{"formula": "Zn at the Σ11 (113)[1-10] symmetric tilt grain boundary in fcc Cu", "case": "substituting for Cu, 3.14 solute atoms per nm²", "xc": "r²SCAN", "minimum Zn-Cu distance [Å]": 2.54, "Bader charge of the Zn solute [e]": 0.25, "additional expansion perpendicular to the boundary plane vs. the clean boundary [Å]": 0.05}
{"formula": "zinc substituted on the Al sublattice at the symmetric (101)[010] tilt grain boundary in θ-CuAl2", "case": "4.34 solute atoms per nm²", "xc": "r²SCAN", "remark": "a lower structure of the clean boundary exists", "minimum Zn-Cu distance [Å]": 2.43, "minimum Zn-Al distance [Å]": 2.62, "Bader charge of the Zn solute [e]": -0.40, "additional expansion perpendicular to the boundary plane vs. the clean boundary [Å]": -0.05}